When interstitial B in BN (F-43m) (charge +3, atom: N with 5 B at 1.52 to 1.72 Å, 1.5 Å from the defect) is calculated with HSE06 ΔSCF on r2SCAN geometries (remark: such values missed their lab check), the N 1s core-level binding energy shift from the defect-free crystal is 3.24 eV.
When the decomposition of CH* into C* and H* over Ir(111) with a pre-existing adlayer of 7.8 CH/nm² (1.03 nm² cell) is calculated with rev-vdW-DF2 (remark: not checked against measurements), the ΔE of reaction with adsorbates at infinite separation is 0.85 eV.
When the gas-phase reaction HfI4 + Si(NH2)(OSiH3)3 → Hf(NH2)I3 + SiI(OSiH3)3 (second reactant: a molecular model of an amino group on oxide; surface modeled: silicon oxynitride) is calculated with ωB97X-D3(BJ) (remark: another of the model's groups binds in the highest saddle, which may lie too low), the activation entropy at 298 K and 1 bar relative to the separated reactants on the singlet surface is -238.5 J/(mol K) and the ZPE contribution to ΔH‡ relative to the separated reactants on the singlet surface is 10.7 kJ mol⁻¹.
When a C atom (in CO; bonded to O, and to Co of the surface) of reacted Mo(CO)6 (split into C5MoO5 (on Co and Si) and CO (on Co)) on clean CoSi2(111) with the surface stacking sequence Si/Co/Si (coverage 0.91 per nm²) is calculated with RPBE ΔSCF on r2SCAN+rVV10 geometries (remark: not checked against measurements; other products may be lower), the C 1s core-level shift (work function of the adsorbate-free surface added) with respect to C bound to O and Mo in gaseous molybdenum hexacarbonyl is -2.17 eV.
We ran LAK on r2SCAN geometries on an O atom (bonded to 1 In, 1 Ga and 2 Zn at 1.83 to 2.27 Å) in amorphous oxide with a metal composition of In:Ga:Zn = 3:1:2 (defect-free, quenched sample 7) (remark: such values missed their lab check; a learned potential made the glass) and found that its ¹⁷O NMR quadrupolar coupling parameter C_Q is -2.61 MHz.
When an O atom (bonded to 3 In; 3.18 Å from the defect) at an O vacancy holding one H (charge -1; as H on metal; the missing O was bonded to 3 In and 1 Zn; nearest metals In at 1.7 Å, In at 2.0 Å, In at 2.3 Å, In at 3.5 Å and In at 3.9 Å) in amorphous In-Ga-Zn oxide (In:Ga:Zn = 10:1:1) is calculated with LAK on r2SCAN geometries (remark: such values missed their lab check; a learned potential made the glass; it may ionize in a larger cell; metals trap two of the electrons, and in HSE06 such forms are almost never as stable as charge +1), the ¹⁷O NMR quadrupolar coupling parameter C_Q is 4.73 MHz.
When SiH3(NMe2) adsorbed on amorphous Si2N2O with 1.7 NH2, 3.4 OH and 3.4 NH per nm² (coverage 0.85 per nm², intact) is calculated with r2SCAN+rVV10 (remark: one small patch, and a learned potential made the glass; the surface is metastable, as it has a lower form), the distortion energy of the surface on adsorption is 0.03 eV, the deformation energy of the adsorbate is 0.03 eV, the adsorbate-surface interaction energy relative to the deformed fragments is -0.65 eV and the adsorption energy contribution from nonlocal vdW correlation is -0.32 eV.
When one H2 molecule in phosphosilicate glass with one P to eight Si (modelled as Si32P4O74) (at one cell's bottleneck, in a ring of 7 Si, 1 P and 8 O atoms, centred 2.16 Å from the nearest atom of the undisturbed glass, closest contact H to O 2.18 Å) is calculated with r2SCAN on r2SCAN+rVV10 geometries (remark: not checked against measurements; the glass is a bond-switching model), the ETS − E_gas for permeation (TS: highest point of the easiest path through the glass, gas: free-gas reference state) is 0.44 eV and the overall diffusion barrier along the optimal minimum-energy path (MEP) through the glass, referenced to the lowest-energy site is 0.48 eV.
We ran HISS on substitutional tin (Sn_In) with additional hydrogen near the a-HfO2/a-In2O3 heterointerface (0.3 Å into the amorphous In2O3 from interface 1) (remark: one site in one model; its depth differs with its charge; not checked against measurements) and found that its binding energy Eb referenced to an isolated H atom, positive for a bound state, for the Fermi level at the valence band maximum of amorphous In2O3 is 6.06 eV, its E_bind of H (isolated-atom reference, positive = stable against loss of the atom), EF at mid-gap of amorphous In2O3 is 4.57 eV and its E_bind of H (isolated-atom reference, positive = stable against loss of the atom), EF at the amorphous In2O3 CBM is 3.09 eV.
When In2O3 (cubic, Ia-3) with a substitutional Nb content of 9.5×10²⁰/cm³ (3.12% of In lattice sites) (periodic array of neutral dopants, site beside 6 O, at the undoped r2SCAN lattice, site symmetry 2, no spin-orbit coupling) is calculated with HSE06 on r2SCAN geometries (remark: not checked against measurements; another form is close in energy, and other methods may prefer it; its carriers just fill a band of the ordered array, and might be free in a random alloy), the calculated gap between occupied and unoccupied bands of the doped supercell at the sampled k-points is 0.077 eV.
We ran transition-state theory on r2SCAN-D4//PBE0-D3(BJ) on the gas-phase reaction V(OiPr)4 → V(OH)(OiPr)3 + propene (remark: not checked against measurements) and found that its log10(k∞/s⁻¹) at 200 °C is -10.7, its log10(k∞/s⁻¹) at 300 °C is -6.4 and its log10(k∞/s⁻¹) at 400 °C is -3.3.
When dissociative electron capture by gaseous SnS2 to give SnS + S⁻ is calculated with CCSD(T)//ωB97X-D3(BJ) (remark: not checked against measurements), the reaction threshold energy from thermochemistry at 0 K is 0.26 eV.
We ran ωB97M(2)//PBE0-D3(BJ) on the gas-phase reaction CH3C(CH2)CH3 → CH3C(CH2)CH2 + H and found that its reaction enthalpy at 298 K is 375.2 kJ mol⁻¹.
We ran CCSD(T)//ωB97X-D3(BJ) on the gas-phase dissociative ionization e⁻ + MgCp(SH) → Mg(SH) + Cp⁺ + 2 e⁻ (remark: not checked against measurements) and found that its reaction threshold energy from thermochemistry at 0 K is 12.06 eV.
We ran ωB97X-D3(BJ) on gaseous W(CO)5(PH3) (name: pentacarbonyl(phosphine)tungsten) and found that its length of the shortest bond between central W and ligand C is 2.028 angstrom, its longest W(center)–C(ligand) distance is 2.057 angstrom, its W–P interatomic distance is 2.460 angstrom, its smallest ∠(C–W–C) is 90 °, its largest angle subtended at W by two C atoms is 179 ° and its smallest ∠(C–W–P) is 89 °.
When the copper (111) surface with adsorbed BH (0.9 nm² cell) is calculated with rev-vdW-DF2 (remark: at best metastable in rev-vdW-DF2), the adsorbate formation energy averaged over the layer, 17.7 nm⁻², with chemical potentials set by BH3(g) and H2(g) is -1.00 eV and the adsorbate formation energy averaged over the layer, 22.2 nm⁻², with chemical potentials set by BH3(g) and H2(g) is -0.82 eV.
We ran r2SCAN with semicore states on a Zn atom (bonded to 4 O at 1.93 to 2.06 Å) in amorphous oxide with a metal composition of In:Ga:Zn = 2:1:2 (defect-free, quenched sample 4) (remark: such values missed their lab check; a learned potential made the glass) and found that its ⁶⁷Zn quadrupole coupling constant (C_Q) is 23.6 MHz.
We ran HSE06 on wurtzite GaN alloyed with Li and Ta at 8.33% and 8.33% of the cation sites, respectively (stress-free, one quasi-random Ga40Li4Ta4N48 cell) (remark: not checked against measurements) and found that its static dielectric constant in the c-plane, strain-clamped is 10.42 and its κ33 (static, fixed strain) is 14.63.
We ran ωB97X-D3(BJ) on gaseous Si3H8 and found that its μ is 0.11 D.
When CH2 on hydroxylated α-cristobalite SiO2(101) with 4.9 Q3 silanols per nm² (coverage 0.61 per nm², reacted: CH3 (with H from the surface, on O)) is calculated with RPBE-D3//r2SCAN+rVV10 (remark: the same calculation in r2SCAN+rVV10 missed its lab check; other products may be lower), the reactive adsorption energy from the gas (negative if exothermic) is -3.81 eV.
We ran CCSD(T)//ωB97X-D3(BJ) on gaseous Te(NMe2)(OH) (name: (dimethylamido)(hydroxo)tellurium) (remark: not checked against measurements) and found that its IP_vert is 8.18 eV, its adiabatic IE is 7.57 eV, its adiabatic electron affinity Eea is 0.64 eV and its first VDE of the corresponding monoanion is 1.84 eV.
We ran ωB97M-V//ωB97X-D3(BJ) on the gas-phase dissociation InHBr⁻ → InH⁻ + Br (remark: not checked against measurements) and found that its ΔE_diss(0 K) is 4.12 eV.
We ran HSE06 on polar orthorhombic Hf0.5Zr0.5O2 (space group 29) with cation-site Dy at 12.5% and compensating O vacancies on 3.12% of the O sublattice (stress-free, one quasi-random Hf14Zr14Dy4O62 cell, single domain, axis 1 the long one and 3 along the polarization as counted from fluorite) (remark: not checked against measurements) and found that its elastic stiffness C44 is 76 GPa, its elastic stiffness C55 is 57 GPa and its elastic stiffness C66 is 97 GPa.
We ran r²SCAN on substitutional In on the Si site at the Lomer dislocation core in cubic silicon (Fd-3m) (Burgers vector 1/2⟨110⟩, line along ⟨110⟩, glide plane (001), core structure: 5/7 ring, one defect per 15.4 Å of line) (remark: the crystal between the cell's cores is strongly sheared) and found that its nearest-neighbor distance of In at the dislocation core, charge state -1 is 2.6 angstrom, its Löwdin Q(In), core site, charge state -1 is -0.03 e, its distance from the dislocation core center to the most stable site, q = -1 is 3.0 angstrom and its Voronoi excess volume, before segregation, of its most favourable core site at charge -1 is 20.7 %.